Computed values

r2SCAN meta-GGA predicts that a Ga atom (bonded to 4 O; 3.12 Å from the defect) at an O vacancy holding one H (charge +1; as H on metal; the missing O was bonded to 3 Ga; nearest metals Ga at 1.7 Å, Ga at 2.0 Å, Ga at 2.0 Å, Ga at 2.9 Å and Ga at 3.1 Å) in amorphous Ga2O3 (remark: not checked against measurements; a learned potential made the glass; without the cell's charged background, about 0.2 eV higher per unit of positive charge; with the core hole its sign may differ) has a Ga 1s BE shift (initial state only) vs. mean Ga BE of the defect-free film of 0.49 eV and a defect-induced initial-state shift in the Ga 1s binding energy of the same atom of 0.04 eV.

r2SCAN meta-GGA predicts that a Ga atom (bonded to 4 O; 3.65 Å from the defect) at an O vacancy holding one H (charge -1; as H on metal; the missing O was bonded to 2 Ga and 1 Zn; nearest metals Zn at 1.5 Å, Ga at 1.7 Å, Ga at 2.1 Å, In at 3.3 Å and In at 3.8 Å) in low-density amorphous InGaZnO₄ (5.24 g/cm³) (remark: not checked against measurements; a learned potential made the glass; metals trap two of the electrons, and in HSE06 such forms are almost never as stable as charge +1; without the cell's charged background, about 0.2 eV higher per unit of positive charge; with the core hole its sign may differ) has a Ga 1s BE shift (initial state only) vs. mean Ga BE of the defect-free film of -0.07 eV and a defect-induced initial-state shift in the Ga 1s binding energy of the same atom of -0.33 eV.

r2SCAN meta-GGA predicts that a Ga atom (bonded to 4 O; 3.88 Å from the defect) at interstitial H (charge +1; as a hydroxyl; nearest metals Ga at 2.5 Å, Ga at 2.5 Å, In at 2.6 Å, Ga at 2.9 Å and Ga at 3.3 Å) in a-In–Ga–Zn–O with cation ratio In:Ga:Zn = 1:2:1 (remark: not checked against measurements; a learned potential made the glass; without the cell's charged background, about 0.2 eV higher per unit of positive charge; with the core hole its sign may differ) has a Ga 1s BE shift (initial state only) vs. mean Ga BE of the defect-free film of 0.10 eV and a defect-induced initial-state shift in the Ga 1s binding energy of the same atom of 0.06 eV.

r2SCAN meta-GGA gives a Ga atom (bonded to 4 O; 1.81 Å from the defect) at an O vacancy (charge 0; the missing O was bonded to 3 In and 1 Ga; nearest metals Ga at 1.8 Å, In at 1.8 Å, In at 2.2 Å, In at 2.5 Å and Ga at 3.3 Å) in non-crystalline In-Ga oxide of metal composition In:Ga = 1:1 (remark: not checked against measurements; a learned potential made the glass; with the core hole its sign may differ) a Ga 1s BE shift (initial state only) vs. mean Ga BE of the defect-free film of 0.56 eV and a defect-induced initial-state shift in the Ga 1s binding energy of the same atom of 0.28 eV.